Task: estimate the AM05 result for the (001) face of intermetallic Fe₄Co [I4/mmm] (14.3 Å film).
Answer: work function 3.5 eV

Q: What does HSE06 hybrid DFT give for a thin (100)-oriented layer of intermetallic ScAg₂ (about 7 Å thick) (remark: doubtful: this k-mesh is coarse for a metal)?
A: The work function is 3.7 eV.

Task: estimate the DFT (PBE) result for Br substituting for I in a sheet of YCI (1 in 8).
Answer: work function 4.4 eV

Q: What does DFT (PBEsol) give for the (11-20) face of intermetallic CoCuGa₃ [P3m1] (8.2 Å film)?
A: The work function is 4.8 eV.

Task: estimate the DFT (PBEsol) result for the (110) surface of LuScP2 [P4/mmm] (8.2 Å film).
Answer: work function 4.1 eV

Task: estimate the DFT (PBE) result for the (110) face of intermetallic CoPtPdNi [P4mm] (5.6 Å film).
Answer: work function 4.8 eV

Task: estimate the DFT (PBE) result for the (001) face of FeSi-type MnSi (4.5 Å film).
Answer: work function 4.4 eV

Task: estimate the DFT (PBEsol) result for the (110) surface of MoB [I41/amd] (4.4 Å film).
Answer: work function 4.8 eV